Calculated properties

Crystal  Space group  Theory  Remark  Formation enthalpy [eV atom⁻¹]
PtZrHfSe6  P3m1  r2SCAN+SOC  doubtful: it includes the strain energy of another functional's geometry  -1.19
ZnCd2MgSe4  Pm  DFT-PBEsol  -  -0.74
Pd2SiGe2  Cm  DFT-PBEsol  -  -0.25
ZnRh2Ti  Fm-3m  DFT-HSE06  doubtful: it includes the strain energy of another functional's geometry  -1.01
CuPdZr  I4mm  optPBE-vdW  -  -0.51
GaYO2Se  P4mm  DFT-HSE06  -  -2.39
LaYPd2Ga2  P-3m1  DFT-r2SCAN  -  -0.90
CuNbTi  P4/nmm  vdW-DF2  -  -0.08